compound; symmetry; theory; result
Sr2RhN2; I4/mmm; r2SCAN; "main component Vzz of the EFG tensor at Sr 2.82 ×10²¹ V/m²; asymmetry parameter of the electric field gradient at Sr 0.00; Sr quadrupolar coupling magnitude 20.8 MHz; maximum strontium nuclear quadrupole resonance (NQR) frequency 3.46 MHz; main component Vzz of the EFG tensor at Rh -17.9 ×10²¹ V/m²; asymmetry parameter of the electric field gradient at Rh 0.00"
CsCmMo2O8; Pccm, No. 49; r2SCAN; total magnetic moment 0.00 μB per formula unit
La4Rh3Pt; Pmm2, No. 25; r2SCAN; volume per atom 24.0 Å3/atom
UMn2; Fd-3m, No. 227; r2SCAN; "mean net atomic charge of U from Bader analysis 0.51 e; mean net atomic charge of Mn from Bader analysis -0.25 e"
C8H18N2NiP2S2; P2_1/c, No. 14; r2SCAN+rVV10 shifted to the HSE06 gap; "direct absorption edge (α = 1 μm⁻¹) 4.14 eV; calculated onset energy in excess of the band gap Eg 0.10 eV; direct absorption edge (α = 10 μm⁻¹) 4.77 eV; absorption coefficient at 589 nm from direct transitions 0.00 per μm; limiting efficiency of a 0.5-micrometre-thick solar cell based on the direct absorption spectrum 0.0 %"
CsEuFeO3; Cmcm; r2SCAN+U; "Js 0.20 T; spin polarization P at the Fermi energy 100 %"
Tl3VSe2S2; Fmm2, No. 42; r2SCAN+rVV10; "energy above the convex hull 0.0 meV/atom; cohesive energy Ec 3.62 eV/atom; mass per unit volume 6.65 g/cm^3; DFT+SOC formation energy -0.625 eV/atom"
Y4Ir3Au; P4/mmm, No. 123; r2SCAN; total spin moment (SOC included) 0.56 μB per formula unit
Sc6RhAs2; P-62m, No. 189; r2SCAN; volume per atom 20.2 Å3/atom
La7Rh2Ge2; Imm2, No. 44; r2SCAN; electronic density of states at the Fermi level N(EF) 0.79 per eV per atom
YPtP; P-6m2; r2SCAN; "n(Y 4d) per atom summed over filled states 2.0; band center ε_4d − EF of occupied Y states -3.13 eV; n(Pt 5d) per atom summed over filled states 8.9; band center ε_5d − EF of occupied Pt states -4.04 eV; n(P 3p) per atom summed over filled states 3.8; band center ε_3p − EF of occupied P states -4.16 eV"
Ca2AgGa4Al3; P-4m2, No. 115; r2SCAN; worst-axis ρ0λ 71.9 ×10⁻¹⁶ Ω m²